First-principles data

amorphous In-Ga-Zn oxide (In:Ga:Zn = 2:1:2), Zn atom (bonded to 4 O; 3.30 Å from the defect) at interstitial H (charge -1; as H on metal; nearest metals In at 1.9 Å, In at 2.0 Å, Zn at 3.1 Å, Zn at 3.3 Å and Zn at 3.5 Å) by HSE06 on r2SCAN geometries (remark: such values missed their lab check; a learned potential made the glass; usually not the lowest form at this charge; includes a lasting rearrangement of the glass) → ⁶⁷Zn C_Q 24.6 MHz
bare W(110), reaction [C2H3O2]* + MoO2Cl2 → Cl* + [C2H3O2]MoO2Cl* at a full inhibitor layer of acetic acid (bound by AcOH → C2H3O2* + ½ H2; 7.4 per nm²), less one molecule per cell,, 1.48 nm² cell, gas at 10 Pa by transition-state theory on r2SCAN+rVV10 (remark: not checked against measurements; from a constrained structure, not a true saddle; the product can fall back, so it assumes a further step that takes 1 s; with estimated vibrations) → log10 of the net rate per site in s⁻¹ at 250 °C, ignoring competing reactions -12.2, log10 of the net rate per site in s⁻¹ at 400 °C, ignoring competing reactions -12.2, log10 of the net rate per site in s⁻¹ at 550 °C, ignoring competing reactions -12.5
oxygen vacancy with 2 incorporated hydrogen atoms near the interface of monoclinic HfO₂(001) on amorphous SiO₂, 1.5 Å inside the m-HfO₂ layer, measured from interface 1 by HSE (remark: one site in one model; the passivant doesn't stay bonded at the defect; includes a wider rearrangement of the stack; its depth differs with its charge; not checked against measurements) → binding energy (positive if bound) relative to 2 separate atoms of interstitial H 4.7 Å into the monoclinic HfO2 (Fermi level at the VBM of monoclinic HfO2) 0.80 eV
the reaction CH3CHCH* → CH3CCH* + H* on Mo(111) by r2SCAN+rVV10//rev-vdW-DF2 (remark: the same calculation in rev-vdW-DF2 missed its lab check) → transition-state energy relative to the adsorbed reactant 0.36 eV
TaNi3 [P21/m], r2SCAN structure, axes a < b < c by LAK → ρλ product (constant mean free path, from the direction-averaged conductivity) 22.8 ×10⁻¹⁶ Ω m²
amorphous gallium zinc oxide (1:1 Ga:Zn) with one O replaced by N, site: O, original bond lengths: O–Ga 1.92 and 1.96 Å, O–Zn 2.00 and 2.21 Å by HSE (remark: a learned potential made the glass; not checked against measurements, and a related check on crystals missed; the RPA puts such levels lower in energy; one site in one model) → (+1/−1) CTL below the CBM 1.84 eV
[HfBr(OH)₃(H₂O)₂](aq), S = 0 state in a distorted octahedral environment by ωB97M-V/SMD//B3LYP-D4 with no outer waters → WBI of the Hf-Br bond 0.59, lowest Hf–OH Wiberg bond index 0.84, maximum Hf–OH Wiberg bond index 0.89, lowest Hf–H2O bond order (Wiberg) 0.30, maximum Hf–OH₂ Wiberg bond index 0.31
interstitial H in amorphous In-Ga-Zn oxide (In:Ga:Zn = 1:3:6), charge -1, with H bonded to Zn at 1.57 Å, Zn at 1.88 Å, and 2.35 Å from the nearest O by r²SCAN (remark: a learned potential made the glass; this method's wavenumbers just missed their lab check) → ω_max of H (harmonic) 1793 cm^-1, Bader net charge on hydrogen -0.41 e
wurtzite zinc monoxide, C at the O position (C_O), lowest-energy configuration for each charge state by HSE (remark: not checked against measurements) → P_min (q = 0), lowest principal value of the elastic dipole tensor P_ij (P > 0 for expansion) 1.1 eV, second-largest principal component of the elastic dipole tensor for charge state 0 (positive if the defect expands the lattice) 1.9 eV, largest eigenvalue of the defect force-dipole tensor at charge 0 (positive when the defect expands the lattice) 5.7 eV
gas-phase reaction SiH3Br → SiH2 + HBr by r2SCAN+rVV10//ωB97M-V (remark: the same calculation in ωB97M-V missed its lab check on main-group barriers; the saddle lies below the separated products) → single-step activation enthalpy at 298 K 285.6 kJ mol⁻¹
subsurface interstitial F under the Si-terminated Mo3Si(110) surface, 1.5 F atoms/nm², most stable site up to 2.15 Å deep by RPBE on rescaled rev-vdW-DF2 geometries (remark: the same calculation in rev-vdW-DF2 missed its lab check on pure metals) → absorption energy E_abs of F referenced to HF(g) − 1/2 H₂(g) (negative when exothermic) 4.57 eV, energy difference ΔE with respect to F at the surface adsorption site 5.54 eV
a-HfO₂ slab with 6.7 surface OH per nm², tetrakis(tert-butoxo)hafnium adsorbed on a full inhibitor layer of ethanol (bound by EtOH + OH* → C2H5O* + H2O; 5.9 per nm²), lateral cell area: 1.19 nm² by r2SCAN+rVV10 (remark: crowded by its periodic images; one patch of a glass that a learned potential made) → shortest distance from the molecule's Hf to an inhibitor's H 3.24 Å, height of the precursor Hf atom above the topmost heavy atom of the undisturbed layer 1.9 Å, net charge of the adsorbed molecule by Bader charge analysis 0.01 e
amorphous 2:2:1 indium-gallium-zinc oxide, O atom (bonded to 2 Ga and 1 Zn; 2.83 Å from the defect) at interstitial H (charge +1; as a hydroxyl; nearest metals Ga at 2.4 Å, In at 2.5 Å, Zn at 2.8 Å, Ga at 2.9 Å and In at 3.4 Å) by r²SCAN (remark: such values missed their lab check; a learned potential made the glass) → ¹⁷O quadrupole coupling C_Q (eQV_zz/h) 3.76 MHz, η (EFG) 0.78
gas-phase reaction Zr(CH2SiMe3)Cl3 → ZrCl3 + CH2SiMe3 by PBE0-D3(BJ) → d(Zr-C) to the leaving ligand in the reactant 2.150 Å, sum of Wiberg-Mayer bond orders to the leaving ligand 0.95, reciprocal of the compliance constant of the bond that breaks 209 N/m, QTAIM charge of the leaving ligand in the reactant -0.44 e, electronic dissociation energy to unrelaxed fragments 365 kJ mol⁻¹
B3 aluminum monophosphide, interstitial Ni (Niᵢ) by G0W0 from r2SCAN + r2SCAN relaxation energies (remark: a lower state may be missing; less sure for a partly filled d or f shell; not converged with the cell's size; not checked against measurements) → (+1/0) CTL above the VBM 1.01 eV
diamond (carbon), substitutional Ti atom (Ti_C), chemical potentials referenced to the elemental phases by r2SCAN with HSE06 band edges (remark: not converged with the cell's size; not checked against measurements) → energy of defect formation with the Fermi level at the gap centre 8.91 eV, ground-state defect charge for E_F − E_V = E_g/2 0.00 e
the gas-phase dissociative ionization e⁻ + Mo(CO)3(PH3) → Mo(CO)2(PH3)⁺ + CO + 2 e⁻ by ωB97M-V//ωB97X-D3(BJ) (remark: not checked against measurements; far from the other functionals; a ground state's spin is unsure) → thermochemical reaction threshold ΔE(0 K) 8.66 eV
amorphous InGaO_x (In/Ga = 3/1), O atom (bonded to 2 In and 1 Ga; 2.92 Å from the defect) at interstitial H (charge -1; as a hydroxyl; nearest metals In at 2.5 Å, In at 2.7 Å, In at 2.7 Å, In at 2.7 Å and In at 2.8 Å) by r²SCAN (remark: such values missed their lab check; a learned potential made the glass; it may ionize in a larger cell; metals trap two of the electrons, and in HSE06 such forms are almost never as stable as charge +1) → ¹⁷O quadrupole coupling C_Q (eQV_zz/h) 5.13 MHz, η (EFG) 0.28
zincblende indium monophosphide, Sb at the P position (Sb_P), BTE-RTA at 300 K, neutral defect density of 1e20 cm^-3 by PBEsol (partly with r2SCAN force constants) + T-matrix and Boltzmann transport (remark: the same calculation in r2SCAN missed its lab check) → ν at 50% cumulative κ_L 1.1 THz, mean free path below which phonons carry 50% of the heat 270 nm
gaseous MnBr3, name: manganese tribromide by CCSD(T)//ωB97X-D3(BJ) (remark: not checked against measurements) → vertical ionization potential 10.36 eV, adiabatic IE with rearrangement upon ionization 9.35 eV, EA_v 4.28 eV, electron affinity (adiabatic) 4.89 eV
adsorption structure of HfCl₄ on unterminated cubic TaN(100), distorted, 0.65 intact molecules per nm² by r2SCAN+rVV10 (remark: the thin slab distorts; the surface is metastable, as it has a lower form) → shortest Cl(adsorbate)-Ta(surface) bond length 2.53 Å, shortest Hf(adsorbate)-N(surface) bond length 2.07 Å, largest change in hafnium-chlorine bond length on adsorption 0.211 Å
α-quartz silicon(IV) oxide, C at the Si position neighboring Sn at the Si position (C_Si–Sn_Si), charge 0, C1 symmetry, local vibrational mode: the 5th highest of 5, mostly of atoms other than the defect's C, in a phonon gap by r²SCAN (remark: the structure may be metastable in r2SCAN; may lie within the host's longitudinal optical band) → fraction of the mode's kinetic energy on one O atom 1.41 Å from the defect C atom 0.30, fractional contribution to the mode's kinetic energy from the largest contributor of 3 oxygen atoms 1.39 Å from the defect's carbon 0.24, mode kinetic energy fraction on the larger contributor of 2 nearby Si atoms 0.14, squared amplitude of the normalized mass-weighted eigenvector on a nearby Si atom (smaller value of 2 such atoms) 0.13, fractional contribution to the mode's kinetic energy from the 2nd largest contributor of 3 oxygen atoms 1.39 Å from the defect's carbon 0.05, kinetic energy distribution (KED) fraction for the C atom in the defect 0.05
aqueous conversion of [VO(O2)(H2O)4]⁺ (distorted pentagonal bipyramidal, singlet, ligand bound by 2 O) to [VO(O2)(H2O)3]⁺ (pentagonal pyramidal, singlet, ligand bound by 2 O), balanced by liquid water; ligand, in any protonation state: peroxide by r2SCAN-D4/SMD//B3LYP-D4 with no outer waters (remark: not checked against measurements) → standard Gibbs energy change at 25 °C 19.7 kJ mol⁻¹
free-standing fluorite (Fm-3m) CeO₂(111) slab with 5 cation layers, per face and per 51 Å² cell: 1 O exchanged, each for 2 F by one-shot HSE06 on r2SCAN+rVV10 orbitals and geometries (remark: not checked against measurements; the k-mesh can miss a band edge) → energy from the valence band maximum to the vacuum level (average of both surfaces) 8.27 eV